r²SCAN run on Ba₄Pt₅P₅ (Cmcm) finished: Drude plasma frequency = 3.04 eV, Fermi velocity vF (rms) = 4.77 ×10⁵ m/s, ρ·λ = 27.7 ×10⁻¹⁶ Ω m², ωp,min = 2.05 eV, largest principal plasma frequency = 4.07 eV, ρ × λ (best axis) = 16.0 ×10⁻¹⁶ Ω m²
r²SCAN run on Ti3Fe2Cu (P4/mmm) finished: elastic modulus c11 = 206 GPa, elastic modulus c12 = 71.9 GPa, elastic modulus c13 = 93.3 GPa, elastic modulus c33 = 212 GPa, elastic modulus c44 = 59.9 GPa, elastic modulus c66 = 61.5 GPa
r²SCAN run on Ni3Te2Se4 (C2/m) finished: average Ni Bader charge = 0.40 e, average Te Bader charge = 0.10 e, average Se Bader charge = -0.35 e
r²SCAN run on LaNiGa₂ (Cmcm) finished: formation enthalpy = -0.65 eV atom⁻¹